{"formula": "InGaZnO4 (amorphous, low density, 5.53 g/cm³)", "case": "In atom (bonded to 5 O; 3.98 Å from the defect) at an O vacancy holding one H (charge -1; as H on metal; the missing O was bonded to 1 In, 1 Ga and 2 Zn; nearest metals Zn at 1.9 Å, Ga at 1.9 Å, In at 2.3 Å, Zn at 2.4 Å and Ga at 3.5 Å)", "xc": "LAK on r²SCAN geometries", "remark": "such values missed their lab check, which had only other elements; a learned potential made the glass; it may ionize in a larger cell; metals trap two of the electrons, and in HSE06 such forms are almost never as stable as charge +1", "QCC C_Q for In-115 [MHz]": 133}
{"formula": "amorphous oxide with a metal composition of In:Ga:Zn = 4:1:1", "case": "In atom (bonded to 6 O; 4.00 Å from the defect) at an O vacancy holding one H (charge +1; as H on metal; the missing O was bonded to 1 In and 2 Ga; nearest metals Ga at 1.8 Å, In at 2.3 Å, Ga at 2.7 Å, In at 3.6 Å and In at 3.6 Å)", "xc": "r2SCAN", "remark": "such values missed their lab check, which had only other elements; a learned potential made the glass", "QCC C_Q for In-115 [MHz]": 171, "quadrupole asymmetry parameter η": 0.20}
{"formula": "In2O3 in the amorphous phase", "case": "In atom (bonded to 5 O; 2.84 Å from the defect) at interstitial H (charge -1; as a hydroxyl; nearest metals In at 2.6 Å, In at 2.7 Å, In at 2.7 Å, In at 2.8 Å and In at 2.9 Å)", "xc": "LAK on r²SCAN geometries", "remark": "such values missed their lab check, which had only other elements; a learned potential made the glass; it may ionize in a larger cell; metals trap two of the electrons, and in HSE06 such forms are almost never as stable as charge +1", "QCC C_Q for In-115 [MHz]": 164}